Simulation summary

| formula | case | functional | remark | shortest bond length Ir-Ir [Å] | longest bond length Ir-Ir [Å] | bond length Ir-F (to the adsorbate) [Å] |
|---|---|---|---|---|---|---|
| Ir(111), with a quarter layer of O in fcc hollows (2×2) | surface Ir atom (bonded to 9 Ir, and to F of the adsorbate; 1.2 Å below the adsorbate-free surface's top heavy atom) beside intact adsorbed ClF3, coverage 0.98 per nm² | r²SCAN+rVV10 | partly dissociated, with a bond stretched by over 18%; at best metastable, as a reacted form is lower | 2.70 | 2.74 | 2.06 |